DFT results

With r2SCAN+rVV10, we obtain for a Br atom (bonded to H, and to Hf of the surface; donating an H bond to O) of intact adsorbed HBr on hydroxylated (1̄11) surface of monoclinic HfO₂ with 2.3 terminal and 2.3 bridging OH groups per nm² (coverage 0.76 × 10¹⁴ cm⁻²) (remark: at best metastable, as a reacted form is lower) a bond distance R(Br–H) of 1.50 angstrom, a Br(adsorbate)-Hf(surface) bond distance of 3.20 angstrom, a H···A contact length of the donated hydrogen bond (A = O) of 1.67 angstrom and a height above the topmost non-hydrogen atom of the adsorbate-free surface of 1.1 angstrom.